Simulation summary

rev-vdW-DF2 gives the band of the symmetric C-H stretch of CH3 bonded to N (one mode per cell) at the reacting site after the step SiMe3(NMe2) → SiMe3* + NMe2* on bare InP(110) surface (cell covering 1.5 square nanometres) (remark: the product may have lower forms) a harmonic frequency of 2813 cm⁻¹.

RPBE//rev-vdW-DF2 gives TiI4 adsorbed on Al-terminated γ-TiAl(110) precovered with 17.5 Al per nm² (1.37 nm² of surface per periodic cell) (remark: the same calculation in rev-vdW-DF2 missed its lab check on clean surfaces; an adsorbed state may be short-lived; it may split as it lands; may include the slab's own magnetism; it binds differently on the clean surface) an adsorption energy penalty vs. the clean surface (positive = weaker binding) of -0.41 eV.

transition-state theory on r²SCAN+rVV10 gives the reaction F* + SiF3* → SiF4 (ligand's removal by a reducing agent's fragment; following SiF4 → SiF3* + F*; the grafted Si is bonded to two Cu of the surface) on adsorbate-free Cu(111) (cell cross-section 0.88 nm² parallel to the surface) (remark: not checked against measurements) a log10 of the rate constant in s⁻¹ at 100 °C of 7.8, a log10 of the rate constant in s⁻¹ at 200 °C of 8.8, a log10 of the rate constant in s⁻¹ at 300 °C of 9.4 and a log10 of the rate constant in s⁻¹ at 400 °C of 9.9.

r2SCAN predicts that the Al_Si-N_O associate in Si2N2O [Cmc2_1] (ground-state configuration in each charge state) (remark: the pair may not be bound; not checked against measurements) has a (−1/−2) level relative to the valence band maximum of 2.83 eV, a shift per unit pressure of the (-1/-2) defect level measured from the valence band edge, ET − EV of 5 meV/GPa and a pressure dependence of the (-1/-2) level depth below EC, d(EC − ET)/dP of 61 meV/GPa.

LC-ωPBE-D3(BJ)/SMD//B3LYP-D4 gives the aqueous cleavage of the Si-N bond of the silicon oxynitride cluster model Si(OSiH3)(NH2)2-NHSiH3 by HF with H3PO4 (explicit solvation by 3 extra waters, 1 molar etchant in preassociated form, associative channel, distinct from the lowest channel identified) (remark: this method missed its lab check; ωB97M-V's Si-N barriers are far below those from measured etch rates) a maximum Gibbs energy rise from the reactants or any minimum to a later transition state at 25 °C of 49.7 kJ mol⁻¹.

transition-state theory on r²SCAN+rVV10 predicts that the reaction N-H* + AlH3(NMe3) → N-AlH2(NMe3)* + H2 (first ligand exchange) on β-Si3N4(0001) with respective NH2 and NH surface densities of 6.0 and 6.0 nm⁻² (calculated in a cell of 1.50 square nanometers) (remark: this method missed its lab check on barriers) has a base-10 logarithm of the forward reaction rate constant (s⁻¹) from the adsorbed complex at 100 °C of -0.5, a base-10 logarithm of the forward reaction rate constant (s⁻¹) from the adsorbed complex at 200 °C of 2.3, a base-10 logarithm of the forward reaction rate constant (s⁻¹) from the adsorbed complex at 300 °C of 4.1 and a base-10 logarithm of the forward reaction rate constant (s⁻¹) from the adsorbed complex at 400 °C of 5.4.

optB88-vdW//rev-vdW-DF2 gives the reaction CH3CH2OH* → CH2CH2OH* + H* on Mo(110) precovered with 1.7 PhEt per nm² (1.75 nm² cell, PhEt: ethylbenzene) (remark: the same calculation in rev-vdW-DF2 missed its lab check on clean surfaces' barriers; the search may have missed a lower arrangement of the layer; any barrier to entering the layer is left out) a TS energy vs. gas-phase reactant of -0.03 eV.

HSE06 gives Mg on Hf's site next to Nb on Hf's site in monoclinic HfO2 [P21/c] (charge -2, spin 1/2, about C1 symmetry, nucleus: O with 1 Nb at 1.92 Å, 1 Mg at 2.05 Å and 1 Hf at 2.08 Å, 1.92 Å from the atom with the most spin) a ¹⁷O principal hyperfine coupling constant (smallest in magnitude) of 6.67 MHz, an intermediate-magnitude principal value of the ¹⁷O hyperfine tensor of -8.67 MHz, a largest-magnitude principal value of the ¹⁷O hyperfine tensor of 12.2 MHz and an A_iso^core(¹⁷O) of 0.92 MHz.

HSE06-D3(BJ)//r²SCAN+rVV10 with a ωB97M-V cluster correction predicts that the reaction O-Si(SiCl3)(OH)2* + H2O → O-Si(OH)3* + SiHCl3 (co-reactant's ligand exchange; following O-H* + Si2Cl6 → O-Si(SiCl3)Cl2* + HCl and then O-Si(SiCl3)Cl2* + H2O → O-Si(SiCl3)Cl(OH)* + HCl and then O-Si(SiCl3)Cl(OH)* + H2O → O-Si(SiCl3)(OH)2* + HCl; the grafted Si is bonded to one O of the surface; SiCl3 = trichlorosilyl) on α-cristobalite SiO2(101) with 4.9 single silanols per nm² (1.63 nm² cell) (remark: not checked against measurements) has an adsorption energy prior to reaction (negative values indicate binding) of -0.77 eV, a reaction energy after byproduct desorption, relative to the separated reactants of -1.01 eV, an energy change on going from infinitely separated reactants to surface-bound products, before any desorb of -1.63 eV and a ΔE_des (gaseous product) of 0.62 eV.

HSE06 ΔSCF on r²SCAN geometries predicts that the Sc_Al-V_N associate in AlN (charge +1, atom: Sc with 4 N at 2.02 to 2.88 Å, part of the defect) (remark: such values missed their lab check, which had only other elements) has a ΔEB(Sc 2p) relative to Sc_Al (q = 0) of 0.77 eV.

r²SCAN+rVV10 predicts that the band of the Si-Cl stretch of Cl bonded to Si (mixed with the antisymmetric Si-C stretch of C bonded to four Si; 2 modes per cell) at the reacting site after the step SiH2Cl2(g) → SiH2Cl* + Cl* (at the two atoms of one dimer (bare Si and bare C)) on H/Si(001)-(2×1) (fully covered apart from the reacting sites) (cell covering 2.4 square nanometres) (remark: not checked against measurements; the product may have lower forms; less sure, as it couples to atoms that were held) has an integrated IR absorption intensity per cell, polarised along the surface normal of 17 km/mol.

r2SCAN gives an O atom (bonded to 3 Ga; 2.61 Å from the defect) at interstitial H (charge -1; as H on metal; nearest metals Ga at 1.7 Å, Ga at 1.8 Å, Ga at 2.7 Å, Ga at 3.2 Å and Ga at 3.2 Å) in indium gallium oxide (amorphous, 1 In per 5 Ga) (remark: not checked against measurements; a learned potential made the glass; usually not the lowest form at this charge; without the cell's charged background, about 0.2 eV higher per unit of positive charge; with the core hole its sign may differ) an initial-state contribution to the O 1s binding energy shift from the average over O atoms in the defect-free film of 0.81 eV and an initial-state O 1s core-level binding energy shift relative to the same atom in the defect-free structure of -0.05 eV.

r²SCAN+rVV10 predicts that a rearranged form of amorphous Al2O3 with OH, after adsorbing 3.6 HF per nm² (1.11 nm² cell) (remark: a rebuilt layer, which a real surface needn't reach; one patch of a glass that a learned potential made) has a broken back-bond count per simulation cell of 6.

HSE06 predicts that the Sc_Zr-Ti_Zr associate in monoclinic ZrO2 (charge 0, spin 1/2, about C1 symmetry, nucleus: Ti with 7 O at 1.81 to 2.44 Å, part of the defect, 4.21 Å from the atom with the most spin) (remark: not checked against measurements; a lower, rearranged state exists) has a ⁴⁷Ti QCC of 20.4 MHz and a quadrupole asymmetry parameter of 0.46.

G0W0@ωB97X-D3(BJ)//ωB97X-D3(BJ) predicts that gaseous Sn(NEtMe) (name: (ethylmethylamido)tin) (remark: not checked against measurements) has a BE of occupied level 1 (levels counted from the highest, degeneracies grouped) of 6.4 eV, a BE of occupied level 2 (levels counted from the highest, degeneracies grouped) of 8.5 eV, a BE of occupied level 3 (levels counted from the highest, degeneracies grouped) of 9.7 eV, a BE of occupied level 4 (levels counted from the highest, degeneracies grouped) of 10.1 eV, a BE of occupied level 5 (levels counted from the highest, degeneracies grouped) of 12.4 eV and a BE of occupied level 6 (levels counted from the highest, degeneracies grouped) of 13.0 eV.

r²SCAN ΔSCF on r²SCAN+rVV10 geometries predicts that an O atom (in Cl2MoO2; bonded to Mo) of reacted MoO2Cl2 (turned into Cl2FMoO2 (with F from the slab, on F and Sn)) on fluorinated rutile SnO2(110) with terminal and bridging F coverages of 4.7 and 4.7 nm⁻² (surface coverage 0.78 nm⁻²) (remark: its lab check passed, but had no case like this; other products may be lower) has an O 1s core ionization energy (relative to the vacuum level of the surface with no adsorbate, calibrated using one experimental peak) of 537.87 eV, a ΔEB(O 1s) relative to the substrate line of -0.78 eV, an O 1s XPS shift due to initial-state effects, measured from the substrate's own peak of -0.68 eV and a screening component of the substrate-referenced oxygen 1s binding-energy shift of -0.10 eV.